DFT results

Formula  Space group  Functional  Result
Nd₃Ni₆Si₂  Im3̄m  r2SCAN  electrons per atom (filled shells, Nd 5d) 2.5; band centre from the Fermi level (filled shells, Nd 5d) -2.52 eV; electrons per atom (filled shells, Ni 3d) 8.9; band centre from the Fermi level (filled shells, Ni 3d) -2.05 eV; electrons per atom (filled shells, Si 3p) 3.1; band centre from the Fermi level (filled shells, Si 3p) -3.47 eV
Rb₃DyBi₂S₆  C2/m  r2SCAN+rVV10  electrons per atom (filled shells, S 3p) 4.9; band centre from the valence band top (filled shells, S 3p) -1.68 eV